Calculated properties

DFT-PBEsol run on tetragonal PbScMg2 in P4/mmm finished: bulk elastic modulus = 54 GPa